Simulation summary

Within MACE-MPA-0+D3(BJ) (machine-learned potential), RbLiNb₂O₆ (space group R3) is found to have a bulk modulus B_0 of 38 GPa. Within Stillinger-Weber (force field), Hg4STe3 (space group P-4m2) is found to have a bulk modulus B_0 of 47 GPa. L12 MnPd3 (space group Pm-3m) was studied in PET-OMat-S (machine-learned potential), where its bulk modulus B_0 equals 139 GPa. Within PET-OMat-S (machine-learned potential), LaHfN₂ (space group P4/mmm) is found to have a bulk modulus B_0 of 175 GPa.